1. reaction NiCp(NO)* → Ni(cyclo[CCHCHCHCH])(NO)* + H* on Ni-terminated δ-Ni2Si(100) (axes b < a < c): harmonic transition-state theory on rev-vdW-DF2 (remark: this method missed its lab check on barriers) decadic logarithm of the forward rate coefficient in s⁻¹ at 200 °C 4.0, decadic logarithm of the forward rate coefficient in s⁻¹ at 300 °C 5.7, decadic logarithm of the forward rate coefficient in s⁻¹ at 400 °C 6.9, log10(k_rev/s⁻¹) at 300 °C, per site at unit coverages 10.9, log10 of the reactive uptake coefficient per gas-surface collision at T = 300 °C 0.0
2. c-[CCCHCHCH]* → CHCHCHCC* on Mo(111): harmonic transition-state theory on optB88-vdW//rev-vdW-DF2 (remark: the same calculation in rev-vdW-DF2 missed its lab check on barriers) decadic logarithm of the forward rate coefficient in s⁻¹ at 200 °C 3.9, decadic logarithm of the forward rate coefficient in s⁻¹ at 300 °C 5.6, decadic logarithm of the forward rate coefficient in s⁻¹ at 400 °C 6.8, common logarithm of the rate constant of the back reaction in s⁻¹ at 300 °C 2.9
3. the reaction Ru(EtCp)2* → Ru(EtCp)* + (EtCp)* on Ru(0001) precovered with 5.0 O per nm², 1.59 nm² cell: harmonic transition-state theory on RPBE//rev-vdW-DF2 (remark: a lower path, on which other bonds change too, may exist; the path may rise further; only an estimate, as no saddle converged; may be too fast, as any rise to the separated fragments isn't counted; the reactant is unbound in this method, so this means little) decadic logarithm of the forward rate coefficient in s⁻¹ at 200 °C -8.1, decadic logarithm of the forward rate coefficient in s⁻¹ at 300 °C -4.4, decadic logarithm of the forward rate coefficient in s⁻¹ at 400 °C -1.8
4. surface reaction Al(C₂H₅)₂Br(a) → Al(C₂H₅)Br(a) + C₂H₅(a) over Al-terminated TiAl(110) (γ phase): harmonic transition-state theory on RPBE//rev-vdW-DF2 (remark: no saddle, as the path falls straight to the products) decadic logarithm of the forward rate coefficient in s⁻¹ at 200 °C 12.6, decadic logarithm of the forward rate coefficient in s⁻¹ at 300 °C 12.6, decadic logarithm of the forward rate coefficient in s⁻¹ at 400 °C 12.6, log10(k_rev/s⁻¹) at 300 °C, per site at unit coverages 9.5, log10 of the reactive uptake coefficient per gas-surface collision at T = 300 °C -2.0
5. surface decomposition of CH₃CHCH* to CH₂CHCH* + H* on the Si termination of TiSi₂(111) in the C54 phase: harmonic transition-state theory on optB88-vdW//rev-vdW-DF2 (remark: the same calculation in rev-vdW-DF2 missed its lab check on barriers) decadic logarithm of the forward rate coefficient in s⁻¹ at 200 °C -0.2, decadic logarithm of the forward rate coefficient in s⁻¹ at 300 °C 2.1, decadic logarithm of the forward rate coefficient in s⁻¹ at 400 °C 3.7, log10(k_rev/s⁻¹) at 300 °C, per site at unit coverages 3.3
6. reaction Al(N(CH3)2)(Cp)* → Al(Cp)* + N(CH3)2* on Al-terminated θ-CuAl2(001): harmonic transition-state theory on r2SCAN+rVV10//rev-vdW-DF2 (remark: the same calculation in rev-vdW-DF2 missed its lab check on barriers) decadic logarithm of the forward rate coefficient in s⁻¹ at 200 °C 3.2, decadic logarithm of the forward rate coefficient in s⁻¹ at 300 °C 5.1, decadic logarithm of the forward rate coefficient in s⁻¹ at 400 °C 6.3, log10(k_rev/s⁻¹) at 300 °C, per site at unit coverages 7.2
7. Zn(C₂H₅)₂* dissociation into Zn(C₂H₅)* and C₂H₅* on Ir(111): harmonic transition-state theory on optB88-vdW//rev-vdW-DF2 (remark: the same calculation in rev-vdW-DF2 missed its lab check on barriers; it probably has a faster way to split; further bonds break past the saddle) decadic logarithm of the forward rate coefficient in s⁻¹ at 200 °C 12.4, decadic logarithm of the forward rate coefficient in s⁻¹ at 300 °C 12.4, decadic logarithm of the forward rate coefficient in s⁻¹ at 400 °C 12.4, log10(k_rev/s⁻¹) at 300 °C, per site at unit coverages 3.5, log10 of the reactive uptake coefficient per gas-surface collision at T = 300 °C 0.0
8. elementary step SiCl₂I₂* + * → SiClI₂* + Cl* on tetragonal WSi₂(112) with Si termination: harmonic transition-state theory on optB88-vdW//rev-vdW-DF2 (remark: the same calculation in rev-vdW-DF2 missed its lab check on barriers; an adsorbate has partly split; further bonds break past the saddle) decadic logarithm of the forward rate coefficient in s⁻¹ at 200 °C 4.2, decadic logarithm of the forward rate coefficient in s⁻¹ at 300 °C 5.7, decadic logarithm of the forward rate coefficient in s⁻¹ at 400 °C 6.8
9. the reaction CH3F* → CH3* + F* on Si-terminated hexagonal MoSi2(10-11): harmonic transition-state theory on optB88-vdW//rev-vdW-DF2 (remark: the same calculation in rev-vdW-DF2 missed its lab check on barriers) decadic logarithm of the forward rate coefficient in s⁻¹ at 200 °C 5.3, decadic logarithm of the forward rate coefficient in s⁻¹ at 300 °C 6.5, decadic logarithm of the forward rate coefficient in s⁻¹ at 400 °C 7.4, log10(k_rev/s⁻¹) at 300 °C, per site at unit coverages -10.7, log10 of the reactive uptake coefficient per gas-surface collision at T = 300 °C -5.3
10. the reaction CH3NH2* → CH3NH* + H* on Si-terminated MnP-type RhSi(011) (axes b < a < c): harmonic transition-state theory on r2SCAN+rVV10//rev-vdW-DF2 (remark: the same calculation in rev-vdW-DF2 missed its lab check on barriers) decadic logarithm of the forward rate coefficient in s⁻¹ at 200 °C 5.5, decadic logarithm of the forward rate coefficient in s⁻¹ at 300 °C 6.8, decadic logarithm of the forward rate coefficient in s⁻¹ at 400 °C 7.8, log10(k_rev/s⁻¹) at 300 °C, per site at unit coverages 5.9, log10 of the reactive uptake coefficient per gas-surface collision at T = 300 °C 0.0
11. the reaction Al(CH3)2ClF* → Al(CH3)2Cl* + F* on Al-terminated Al3Ti(110): harmonic transition-state theory on optB88-vdW//rev-vdW-DF2 (remark: the same calculation in rev-vdW-DF2 missed its lab check on barriers) decadic logarithm of the forward rate coefficient in s⁻¹ at 200 °C 1.6, decadic logarithm of the forward rate coefficient in s⁻¹ at 300 °C 3.7, decadic logarithm of the forward rate coefficient in s⁻¹ at 400 °C 5.1
12. reaction Ta((CH3)3CNH)(NH)* → Ta((CH3)3CNH)N* + H* on N-terminated ε-TaN(10-11): harmonic transition-state theory on rev-vdW-DF2 (remark: this method missed its lab check on barriers) decadic logarithm of the forward rate coefficient in s⁻¹ at 200 °C 6.6, decadic logarithm of the forward rate coefficient in s⁻¹ at 300 °C 7.8, decadic logarithm of the forward rate coefficient in s⁻¹ at 400 °C 8.6, log10(k_rev/s⁻¹) at 300 °C, per site at unit coverages 0.6
13. CNC(CH₃)NC(ads) → CNC(CH₂)NC(ads) + H(ads) on CoSi(100) with mixed Co/Si termination: harmonic transition-state theory on r2SCAN+rVV10//rev-vdW-DF2 (remark: the same calculation in rev-vdW-DF2 missed its lab check on barriers; the slab's lower magnetic state isn't used) decadic logarithm of the forward rate coefficient in s⁻¹ at 200 °C 2.3, decadic logarithm of the forward rate coefficient in s⁻¹ at 300 °C 4.0, decadic logarithm of the forward rate coefficient in s⁻¹ at 400 °C 5.2, log10(k_rev/s⁻¹) at 300 °C, per site at unit coverages 5.8
14. elementary step CH₃N* + * → CH₃* + N* on Ni(111): harmonic transition-state theory on optB88-vdW//rev-vdW-DF2 (remark: the same calculation in rev-vdW-DF2 missed its lab check on barriers) decadic logarithm of the forward rate coefficient in s⁻¹ at 200 °C -3.7, decadic logarithm of the forward rate coefficient in s⁻¹ at 300 °C -0.8, decadic logarithm of the forward rate coefficient in s⁻¹ at 400 °C 1.3, log10(k_rev/s⁻¹) at 300 °C, per site at unit coverages 2.8
15. reaction AlCpCl* → Al(Cp)* + Cl* on Al/Co-terminated CoAl(110): harmonic transition-state theory on optB88-vdW//rev-vdW-DF2 (remark: the same calculation in rev-vdW-DF2 missed its lab check on barriers) decadic logarithm of the forward rate coefficient in s⁻¹ at 200 °C 3.0, decadic logarithm of the forward rate coefficient in s⁻¹ at 300 °C 4.6, decadic logarithm of the forward rate coefficient in s⁻¹ at 400 °C 5.8, log10(k_rev/s⁻¹) at 300 °C, per site at unit coverages 5.6
16. CH₃C(CH)CH₂_ads → CH₃C(C)CH₂_ads + H_ads on aluminum-terminated RuAl(100): harmonic transition-state theory on RPBE//rev-vdW-DF2 decadic logarithm of the forward rate coefficient in s⁻¹ at 200 °C 0.6, decadic logarithm of the forward rate coefficient in s⁻¹ at 300 °C 2.7, decadic logarithm of the forward rate coefficient in s⁻¹ at 400 °C 4.2, log10(k_rev/s⁻¹) at 300 °C, per site at unit coverages 6.0
17. the reaction AlH(iPr-amd)* → Al(iPr-amd)* + H* on Al/Ni-terminated NiAl(110), iPr-amd: N,N'-diisopropylacetamidinate: harmonic transition-state theory on RPBE//rev-vdW-DF2 decadic logarithm of the forward rate coefficient in s⁻¹ at 200 °C 12.1, decadic logarithm of the forward rate coefficient in s⁻¹ at 300 °C 12.3, decadic logarithm of the forward rate coefficient in s⁻¹ at 400 °C 12.4, log10(k_rev/s⁻¹) at 300 °C, per site at unit coverages 11.3
18. CH₂NH* → CHNH* + H* on the Ni/Si-terminated NiSi(010) surface (lattice parameters b < a < c): harmonic transition-state theory on RPBE//rev-vdW-DF2 decadic logarithm of the forward rate coefficient in s⁻¹ at 200 °C 3.4, decadic logarithm of the forward rate coefficient in s⁻¹ at 300 °C 5.2, decadic logarithm of the forward rate coefficient in s⁻¹ at 400 °C 6.4, log10(k_rev/s⁻¹) at 300 °C, per site at unit coverages 7.0, log10 of the reactive uptake coefficient per gas-surface collision at T = 300 °C 0.0
19. elementary step Mo(NH₂)(CO)₂* → Mo(NH₂)(CO)* + CO* on the Mo/N termination of β-Mo₂N(001): harmonic transition-state theory on r2SCAN+rVV10//rev-vdW-DF2 (remark: the same calculation in rev-vdW-DF2 missed its lab check on barriers; the surface itself rearranges) decadic logarithm of the forward rate coefficient in s⁻¹ at 200 °C 1.6, decadic logarithm of the forward rate coefficient in s⁻¹ at 300 °C 3.5, decadic logarithm of the forward rate coefficient in s⁻¹ at 400 °C 4.8
20. reaction Rh(MeCp)(chd)* + O* → Rh(cyclo[C(CH2)CHCHCHCH])(chd)* + OH* on Rh(111), chd: 1,3-cyclohexadiene: harmonic transition-state theory on optB88-vdW//rev-vdW-DF2 (remark: the same calculation in rev-vdW-DF2 missed its lab check on barriers) log10 k_fwd (s⁻¹ per site, unit coverages) at 200 °C 1.5, log10 k_fwd (s⁻¹ per site, unit coverages) at 300 °C 3.4, log10 k_fwd (s⁻¹ per site, unit coverages) at 400 °C 4.8, log10(k_rev/s⁻¹) at 300 °C, per site at unit coverages -12.1
21. SiCl₃OH* → SiCl₃* + OH* on Si-terminated Mo₃Si(110): harmonic transition-state theory on r2SCAN+rVV10//rev-vdW-DF2 (remark: the same calculation in rev-vdW-DF2 missed its lab check on barriers; the barrier may be too low, as DFT didn't follow the whole path; DFT didn't follow the whole path) decadic logarithm of the forward rate coefficient in s⁻¹ at 200 °C 7.1, decadic logarithm of the forward rate coefficient in s⁻¹ at 300 °C 8.0, decadic logarithm of the forward rate coefficient in s⁻¹ at 400 °C 8.5, log10(k_rev/s⁻¹) at 300 °C, per site at unit coverages 3.8, log10 of the reactive uptake coefficient per gas-surface collision at T = 300 °C -3.7
22. CH₂CNCH₂* → CH₂CN* + CH₂* on Si-terminated IrSi(011) (b < a < c): harmonic transition-state theory on RPBE//rev-vdW-DF2 decadic logarithm of the forward rate coefficient in s⁻¹ at 200 °C 6.9, decadic logarithm of the forward rate coefficient in s⁻¹ at 300 °C 8.1, decadic logarithm of the forward rate coefficient in s⁻¹ at 400 °C 9.0, log10(k_rev/s⁻¹) at 300 °C, per site at unit coverages 3.7
23. SiHCl₂_ads → SiHCl_ads + Cl_ads on silicon-terminated TaSi₂(101̄2): harmonic transition-state theory on rev-vdW-DF2 (remark: this method missed its lab check on barriers) decadic logarithm of the forward rate coefficient in s⁻¹ at 200 °C 10.1, decadic logarithm of the forward rate coefficient in s⁻¹ at 300 °C 10.5, decadic logarithm of the forward rate coefficient in s⁻¹ at 400 °C 10.8, log10(k_rev/s⁻¹) at 300 °C, per site at unit coverages 5.7
24. the reaction Sc(CH3CH(CH2)CH3)I2* → ScI2* + CH3CH(CH2)CH3* on Al/Sc-terminated Al3Sc(111): harmonic transition-state theory on rev-vdW-DF2 (remark: this method missed its lab check on barriers; the saddle is mainly another motion than the bond's breaking) decadic logarithm of the forward rate coefficient in s⁻¹ at 200 °C 5.5, decadic logarithm of the forward rate coefficient in s⁻¹ at 300 °C 6.7, decadic logarithm of the forward rate coefficient in s⁻¹ at 400 °C 7.5, log10(k_rev/s⁻¹) at 300 °C, per site at unit coverages 9.1